When Na4RaP2 (R-3m) (-3% uniaxial strain along [1-100]) is calculated with DFT-HSE06, the mean transverse strain is 0.762 %.

When Cd2MnTe3 (#186) is calculated with SOGGA (remark: not the ground state), the formation energy is -0.16 eV/atom.

We ran PET-OMat-S+D3(BJ) (machine-learned potential) on Mn2CoAl (#216) (-1.5% biaxial strain in the (110) plane) and found that its energy relative to the unstrained cell is 7.217 meV/atom and its mean in-plane stress, positive in tension is -7.039 GPa.

We ran HSE06+D3(BJ) on BiRhI6 (#5) (-0.75% uniaxial strain along [100]) and found that its theoretical band gap is 1.78 eV.